[r2SCAN] rhombohedral ordered In0.5Al0.5O in R-3m: magnetic moment = 0.00 μB/atom
[HSE06] monoclinic calcium magnesium tungstate (Ca2MgWO6) in P21/c: magnetic moment = 0.00 μB/atom
[HSE06] Ba3ZnO4 in R-3c: magnetic moment = 0.00 μB/atom
[r2SCAN+rVV10] hexagonal VW7Se16 (vanadium tungsten selenide) in P-6m2 (remark: the magnetic order is undecided): magnetic moment = 0.02 μB/atom
[r2SCAN+rVV10] orthorhombic BeGeN2 in Pna21: magnetic moment = 0.00 μB/atom
[vdW-DF-cx] trigonal iridium ditelluride: magnetic moment = 0.00 μB/atom
[r2SCAN] cubic NbGe (niobium germanide) in Fm-3m: magnetic moment = 0.00 μB/atom
[r2SCAN+rVV10] orthorhombic LaScSi3 (lanthanum scandium silicide) in Cmcm: magnetic moment = 0.00 μB/atom
[r2SCAN] MgPt2Ge in P63/mmc: magnetic moment = 0.00 μB/atom
[r2SCAN] tetragonal Ba3Bi2O6 (barium bismuth oxide) in I4/mmm: magnetic moment = 0.00 μB/atom
[r2SCAN+rVV10] Ag2HgSiTe2Se2 in C2: magnetic moment = 0.00 μB/atom
[r2SCAN] rhombohedral indium fluoride (InF3) in R-3c: magnetic moment = 0.00 μB/atom
[r2SCAN+rVV10] tetragonal BaTl2Sb (barium thallium antimonide) in P4mm: magnetic moment = 0.00 μB/atom
[r2SCAN] orthorhombic Ba5Rh14B10 (barium rhodium boride) in Fmmm: magnetic moment = 0.00 μB/atom
[r2SCAN] monoclinic AgCuP2S2 in P21/m: magnetic moment = 0.00 μB/atom
[B3LYP] monoclinic Mg8Hg7GeO16 in C2/m: magnetic moment = 0.00 μB/atom